{"compound": "TiNbSe4", "space_group": "P2/m", "system": "-1% biaxial strain in the (001) plane", "method": "r2SCAN+D3(BJ)", "average volume per atom [Å³/atom]": 22}
{"compound": "AlMoMn", "space_group": "#129", "method": "HSE12", "density of states within about 0.2 eV of the Fermi energy [states/eV per atom]": 0.516, "GH [GPa]": 99.55, "Hill-averaged Young's modulus [GPa]": 252.9, "second-order elastic constant C11 [GPa]": 350.9, "second-order elastic constant C12 [GPa]": 52.80, "second-order elastic constant C13 [GPa]": 141.9}
{"compound": "antiperovskite Sr3NSb", "system": "-3% (001) biaxial strain", "method": "DFT (r2SCAN)", "average volume per atom [Å³/atom]": 27}
{"compound": "FeBiB2O6", "space_group": "#148", "method": "DFT (PBEsol)", "remark": "not the ground state; without LO-TO splitting", "top zone-centre optical mode [cm^-1]": 1210}